ordered GeSe0.75S0.25 (P-1, No. 2), C(S), atomically ordered alloy by r2SCAN+rVV10 → shortest C–Ge separation, defect charge 0 1.83 Å, off-center distance of the C dopant, charge state 0 0.44 Å, shortest C–Ge separation, defect charge -2 2.02 Å, off-center distance of the C dopant, charge state -2 0.28 Å